First-principles data

formula; space group; system; method; remark; result
Nb2W3Mo4 intermetallic; P-3m1, no. 164; -1% biaxial strain in the (0001) plane; DFT (r2SCAN); -; volume per atom 16.0 Å3/atom
Mg2CdHgZnTe5; Cm; -; DFT (r2SCAN); -; volume per atom 33.3 Å3/atom
CuAgHgSnSe2Te2; C2, no. 5; -; PET-OMat-S (machine-learned potential); -; "G_Hill 14.82 GPa; isotropic Young's modulus in the Voigt–Reuss–Hill (VRH) scheme 39.86 GPa; highest Gamma-point phonon wavenumber of the calculated cell 190.7 cm-1; energy relative to the composition-weighted average of Ag2HgSnSe2Te2 and Cu2HgSnSe2Te2 in their Fmm2 forms -2.150 meV/atom; isotropic Poisson ratio (VRH) 0.345; isotropic aggregate VP 3.165 km/s"
Zr6CuSn intermetallic; Pm-3, no. 200; -; SG4; -; N(E) within ~0.2 eV of EF 0.650 states/eV per atom
V4FeW3 intermetallic; Im-3m, no. 229; +1.8% shear strain between [110] and [001]; PET-OMAD-S (machine-learned potential); without LO-TO splitting; highest phonon wavenumber at q = 0 (without LO–TO splitting) 314 cm-1
BaCu2S2 (barium copper sulfide); I41/amd, no. 141; -2% biaxial strain in the (001) plane; DFT (r2SCAN); without LO-TO splitting; highest phonon wavenumber at q = 0 (without LO–TO splitting) 392 cm-1
Sc5YO9 (scandium yttrium oxide); P3m1, no. 156; -; DD-r2SCANH; -; computed VBM–CBM gap 5.74 eV
Mg6HgS6Se; R3m; -; PET-OMat-S (machine-learned potential); -; "G_Hill 18.11 GPa; isotropic Young's modulus in the Voigt–Reuss–Hill (VRH) scheme 48.69 GPa; C11 81.29 GPa; C12 39.96 GPa; C13 35.13 GPa; C33 86.62 GPa"